First-principles data

Compound & Space group & Theory & Elastic Debye temperature [K] \\
\hline
NbRu$_7$ & Fmm2 & DFT (PBEsol) & 535.3 \\
In$_2$Ga$_2$PSb$_3$ & Cm & SevenNet-l3i5 (machine-learned potential) & 205.2 \\
ZrPbO$_4$ & I4$_1$/a & DFT (PBEsol) & 316.6 \\
In$_4$P$_3$Sb & Pmm2 & PET-MAD-S 1.6 (machine-learned potential) & 254.9 \\